Calculated properties

With r2SCAN+rVV10 with HSE06 band edges, we obtain for P substituting for W (PW) in 2H-tungsten diselenide (P63/mmc) (remark: a less sure level; this method missed its lab check) a transition level above valence band (0/-1) of 0.54 eV and a transition level below conduction band (0/-1) of 0.97 eV.